DFT results

Calculations on a Si atom (bonded to 3 Si at 2.38 to 2.40 Å; 3.7 Å from the defect's centre; 3.2 Å into the Si from the interface) at a Si vacancy (charge -2; 0.6 Å into the Si from the interface) in a stack of (001)Si/Si₄O₅N₂ structure with PBEsol ΔSCF on HSE06 geometries (remark: atoms' shifts narrowly missed their lab check; one small model of the interface; atoms move off their sites; the frozen core made Si's shifts 12% too large in test molecules) yield a core-hole relaxation contribution to the Si 2p photoelectron binding-energy shift, with zero at the mean line inside the defect-free silicon of -0.11 eV.